First-principles data

zinc-blende aluminum phosphide in F$\bar{4}$3m, No. 216, Si at the P position (SiP), 1×10²⁰ cm⁻³ of defects in the -1 charge state, neglecting phonon-carrier scattering by HSE06 (partly with r2SCAN force constants) + T-matrix and Boltzmann transport (remark: the same calculation in r2SCAN missed its lab check on dopants that give free carriers; the change in the bonds probably reaches beyond the atoms calculated) -> κ$_{lat}$ at 300 K with the defects modeled as pure mass disorder 105 W m⁻¹ K⁻¹